At the r2SCAN level, a (100) slab of TiWO₅ (Pmn2₁) (t_film = 5.7 Å) shows a computed band gap of 1.98 eV. According to revTPSS, an ultrathin sheet of W₂MoTe₂S₂Se₂ has an electron affinity (EA) of 3.56 eV. At the PBEsol level, neutral Zn on the Te site (next to 6 Mn) in Mn₂ZnTe₃ (P3̄m1) (cell size N_atoms = 24) shows an average outward relaxation of the first-neighbor shell around the defect of -0.160 Å and a maximum atomic displacement in the host lattice of 0.160 Å. At the PBE level, substitutional Sb on the Sn site in Heusler Ni₂MnSn (Sb doping level: 25%) shows a mean density of states in a window of roughly ±0.4 eV centred on EF of 0.622 states/eV per atom, a spin polarization P close to the Fermi level of -24.20 %, a total magnetic moment per cell of 15.58 Bohr magnetons and a highest spin moment of any atom of 3.385 Bohr magnetons. At the PBEsol level, substitutional Eu on the Ga site in GaN (Cmc2₁) (25% Eu doping, -1.2% biaxial strain in the (112̄0) plane) shows a cell parameter a of 3.549 Å, a length of lattice vector b of 5.444 Å, a unit-cell edge length c of 5.121 Å, an average distance from the dopant site to its 4 nearest neighbors of 2.180 Å and a change in average atomic volume of 10.67 %. At the PBEsol level, LiSc (P4/nmm) shows a formation enthalpy of 0.07 eV per atom. According to PBEsol, the (010) surface of InI (Cmcm) (6.2 Å film) has a valence band maximum below the vacuum level of 4.62 eV. At the HSE06@PBE level, WSeTe (P6̄m2) shows a computed largest energy gap near the Fermi level of 1.076 eV and a computed ε(lowest unoccupied) − ε(highest occupied) of 1.076 eV. Experimentally, LaSi (Pnma) has a formation enthalpy of -130 kJ/mol, or -0.65 eV/atom (298 K). At the PBE level, FeB-type LaSi (Pnma) shows a formation enthalpy of -0.74 eV per atom. At the rVV10 level, Sc₂Ge₄InGaTe₁₀ (P3m1) (remark: doubtful: the cell and its end members may not have kept one structure) shows a ΔE_mix vs. P3m1 ScGe₂InTe₅ and P3m1 ScGe₂GaTe₅ of 1.856 meV/atom. At the LDA level, SnGeS4 (P2/m) (remark: doubtful) shows a harmonic average of the effective mass of holes over crystal directions of 0.758 mₑ. According to rVV10, Br substituting for S in Al2CS (R3m) (1 in 7) (remark: doubtful) has a total magnetic moment per cell of 0.100 Bohr magnetons and a highest spin moment of any atom of 0.002 Bohr magnetons. According to PBE+D3(BJ), neutral Se on the Ti site in TiSnS₃Se (P3m1) (24-atom cell, chemical potentials of the pure elements) has a formation energy E_f of 4.41 eV. At the PBEsol level, TiGa₃O₆ (R3) shows a net spin moment of 0.09 Bohr magnetons per atom. At the r2SCAN level, Cs₃KPt₂C₄ (P3m1) (remark: doubtful) shows a harmonic average of the effective mass of holes over crystal directions of 0.388 mₑ. According to SCAN, Sc₂Ge₂Se₂S₃ (P3m1) has a harmonic average of the effective mass of holes over crystal directions of 0.473 mₑ. At the PBE level, neutral B on the As site in Ba₃BAsO₃ (P6₃/mmc) (cell size N_atoms = 32) (remark: doubtful) shows a highest spin moment of any atom of 1.086 Bohr magnetons. According to PBEsol, a (112̄0) slab of In₅PAs₄ (R3m) (t_film = 6.4 Å) has an electron affinity (EA) of 4.57 eV. According to PBEsol, MnCo (P6̄m2) has a mean density of states in a window of roughly ±0.2 eV centred on EF of 1.299 states/eV per atom and a mean Fermi speed of 3.180 10⁵ m/s. At the PBEsol level, a (112̄0) slab of Sc₄CdPb (P6̄m2) (t_film = 7.5 Å) shows a mean density of states in a window of roughly ±0.2 eV centred on EF of 1.636 states/eV per atom. At the PBE level, a film with its surfaces parallel to the (001) planes of CsCl (thickness ≈ 11 Å, Tl substituted for the outermost Cs) shows a computed band gap of 3.39 eV. According to PBEsol, a (100) slab of In₂AlAs₃ (I4̄m2) (t_film = 10.5 Å) has a γ_surf of 0.64 J m-2. According to PBEsol, BaPbTiSnO6 (Pm) has a formation enthalpy of -2.29 eV per atom. At the PBE+D3 level, a (112̄0) slab of ilmenite-type MgSnO₃ (R3̄) (t_film = 7.9 Å) shows an electron affinity (EA) of 5.41 eV. At the LDA level, a neutral Te-on-W antisite (next to 6 Se) in W2Se3Te (P-3m1) (36-atom cell, from the pure elements) (remark: doubtful: it includes the strain energy of another functional's geometry) shows a formation energy E_f of 4.22 eV. According to PBE, Pb₂SnS₃ (P2₁/m) has a computed direct gap Eg,dir of 0.227 eV. According to PBEsol, Zn2SSe (R3m) has an average volume per atom of 20.7 Å³/atom. At the AM05 level, neutral F at an interstitial site in TaC (F4̄3m) (cell size N_atoms = 32) shows a mean density of states in a window of roughly ±0.4 eV centred on EF of 0.370 states/eV per atom. According to PBE, the (100) surface of RuNiSi4 (C2/m) (6.3 Å film) has a computed band gap of 0.00 eV. At the LDA level, an ultrathin sheet of GeSSe (P3m1) (2-layer) (remark: doubtful) shows a vacuum work function of 5.92 eV. According to r2SCAN, Al₄PAs₃ (Pm) has a bulk modulus B of 79 GPa. According to PBE, a (001) slab of In₂PAs (P2₁3) (t_film = 11.1 Å) has an electron affinity (EA) of 4.40 eV.